formula & system & functional & remark & Bader effective charge of nitrogen in the ground state [e] & Bader atomic charge q(N) in the core-hole final state, hole charge counted [e] \\
\hline
β-Si3N4(0001) termination carrying 6.0 NH2 + 6.0 NH per nm² & surface N atom (bonded to H and Si, and to Ru of the adsorbate; accepting an H bond from N; 0.1 Å above the adsorbate-free surface's top heavy atom) beside the adsorbed product of the step N-H* + RuCp2 → N-Ru(C5H5)* + CpH, coverage 0.67 per nm² & r²SCAN on r²SCAN+rVV10 geometries & the product may have lower forms & -1.60 & -1.40 \\